Calculated properties

## C12H12Br2N8 (C2/c)
r2SCAN with spin–orbit coupling results
hole-band spin splitting: 0.00 meV
spin-splitting parameter α of the valence band: 0.00 eV Å
spin-orbit-induced spin splitting in the conduction band: 0.00 meV
CB spin-splitting coefficient α: 0.00 eV Å

## CuNaFr2F6 (Fm-3m)
r2SCAN shifted to the HSE06 gap results
E_onset (direct absorption, α = 10/μm): 4.11 eV
α at 589 nm (direct transitions only): 0.00 per μm
ideal solar cell efficiency η (thickness L = 0.5 μm, direct absorption): 0.2 %

## Au2AgBa6P (R3)
r2SCAN meta-GGA results
average Bader volume of Ba: 39.7 Å3
average Bader volume of Ag: 54.8 Å3
average Bader volume of Au: 54.2 Å3
average Bader volume of P: 45.5 Å3

## MoCu2KBr8 (P-1)
r2SCAN+U+rVV10 results
conduction-band effective mass 10° off the ac-plane normal: 2.9 m_0
electron effective mass at 12° from [10−1]: 8.3 m_0
electron effective mass in a direction tilted 19 degrees from the a axis: 48 m_0